First-principles data

ωB97M-V/C-PCM//B3LYP-D4 gives acid-assisted (H₃O⁺) Si–N bond breaking by H2O at Si(NH₂)₂-NH in the Si3N4 model ring Si(NH₂)₂NH(SiH₂NH)₂ in aqueous medium (3 additional explicit H₂O, etchant at 1 mol L⁻¹, associative reaction path) (remark: this method missed its lab check; probably overstates the barrier, as another protonated group would leave first; another path, with a much lower barrier, may be taken instead; ωB97M-V's Si-N barriers are far below those from measured etch rates) a ΔG‡ at 25 °C (maximum rise in G from the reactants or any prior minimum) of 67.8 kJ/mol and a log10 of the Eyring rate constant per bond (s⁻¹) at 25 °C and 1 M etchant of 0.9.
transition-state theory on rev-vdW-DF2//r²SCAN+rVV10 gives the reaction Ta(NMe2)5 → C10H29N5Ta* + H* (by C-H scission; Ta(NMe2)5 = pentakis(dimethylamido)tantalum) at a full inhibitor layer of aniline (bound by aniline → C6H6N* + ½ H2; 1.9 per nm²), less one molecule per cell, on clean (0001) surface of ruthenium (surface cell area 1.57 nm², p = 10 Pa) (remark: not checked against measurements; with estimated vibrations) an Arrhenius activation energy for reaction from the adsorbed state (250 °C) of 0.24 eV, a log10(k/s⁻¹) from the adsorbed state at 250 °C of 7.2, a lg(k_rev/s⁻¹), T = 250 °C of 4.9 and a log10 of the reactive sticking coefficient at 250 °C of -3.2.
r²SCAN + T-matrix and Boltzmann transport predicts that an iodine dopant on a phosphorus site (IP) in cubic InP (F4̄3m) (N_defect = 1e20 cm^-3, charge state +2, free-carrier scattering omitted) (remark: this method missed its lab check on dopants that give free carriers; the defect's scattering is probably a little low) has a lattice thermal conductivity κL at 300 K for a boundary mean free path of 20 nm of 3.43 W m⁻¹ K⁻¹, a lattice thermal conductivity κL at 300 K for a boundary mean free path of 100 nm of 6.39 W m⁻¹ K⁻¹ and a lattice thermal conductivity κL at 300 K for a boundary mean free path of 1000 nm of 10.5 W m⁻¹ K⁻¹.
rev-vdW-DF2 predicts that an ordered monolayer of the alkyne C8H6 (R-C≡CH → RCC* + ½ H2, R = phenyl) on pristine (111) facet of Cu (3.64 molecules per square nanometre, with 1 in the computational cell) (remark: this kind of calculation missed its lab check; such changes were mostly too negative) has a work function change upon coating of -1.57 eV.
scalar-relativistic PBE0 predicts that an isolated pair of neutral H and Cu atoms (lowest electronic state found, relative to the separate atoms) (remark: not checked against measurements) has an interatomic potential energy U(r) at r = 0.6 Å of 30.13 eV, an interatomic potential energy U(r) at r = 0.7 Å of 16.17 eV, an interatomic potential energy U(r) at r = 0.8 Å of 8.245 eV, an interatomic potential energy U(r) at r = 0.9 Å of 3.531 eV, an interatomic potential energy U(r) at r = 1 Å of 0.692 eV and an interatomic potential energy U(r) at r = 1.1 Å of -0.995 eV.
PBEsol on HSE06 geometries predicts that the model's 51 O atoms bonded to three Al in the amorphous Al2O3 in a stack of amorphous Al₂O₃ with an amorphous HfO₂ overlayer (remark: atoms' shifts narrowly missed their lab check; one small model of the interface; the band offset between the layers probably has the wrong sign) has an average O 1s binding-energy shift in the initial-state approximation, referenced to the mean of the oxygen atoms inside the amorphous HfO₂ of -0.14 eV, a minimum initial-state O 1s core-level shift relative to the mean line inside the amorphous HfO₂ of -1.02 eV and a highest initial-state O 1s CLS from the average line in the interior of the amorphous HfO₂ of 0.67 eV.
HSE06 gives a carbon dopant on an aluminum site (CAl) in wurtzite AlN (P6₃mc) (charge +2, spin 1/2, about Cs symmetry, nucleus: N with 3 Al at 1.88 to 1.90 Å, with the most spin) a net p-electron spin within the atom's projector augmented-wave sphere of 0.520 electrons.
RPBE predicts that Cl substitution for Ni at the (110) TB in MnP-type NiSi (area per solute atom of 0.68 nm²) (remark: not checked against measurements; the fracture surfaces are metastable) has a change in Griffith work of interfacial separation per solute atom (Rice-Wang, negative if embrittling), solute at the energetically preferred site on either fracture surface of -5.13 eV.